At the hybrid DFT (HSE06) level, Lu1 Sc1 Te4 Zn1 in C2/m, no. 12 shows a calculated band gap of 1.0 eV.

At the DFT (PBE) level, La3B2N4 in Immm shows a formation energy of -1.3 eV/atom.

At the DFT (r2SCAN) level, InAl4As5 in I-4 shows a density of 4.16 g/cm³, an energy above competing phases of 2 meV/atom and a cohesive energy of 3.69 eV/atom.

According to r²SCAN+rVV10, Mg(OH)2·H2O in P2_1, no. 4 has a magnetic moment of 0.0 μB/atom.